Computed values

formula	system	method	remark	thermodynamically stable charge state for all Fermi levels in the In0.5Ga0.5As gap [e]
As dangling bond (back-bonded to two Ga and one In) with added H near the Al2O3/In0.5Ga0.5As(110) interface	0.6 Å inside In0.5Ga0.5As from interface 1, the top In0.5Ga0.5As (110) surface capped by Al2O3	r2SCAN	one site in one model; shallow levels aren't counted; a lower structure may be missing	0.00